Ga8Al3 (space group C2/m, no. 12), (100)-oriented surface, 4.3-Å-thick slab by TM (remark: doubtful) => work function φ 4.45 eV